| Crystal | Space group | System | Functional | Unit-cell parameter a [Å] | Length of lattice vector c [Å] | Mass density [g/cm3] | Average nearest-neighbor distance [Å] |
|---|---|---|---|---|---|---|---|
| PbGePAs | R3m, no. 160 | at a pressure of 2 GPa | PBE+D3(BJ) | 3.859 | 25.12 | 5.931 | 2.424 |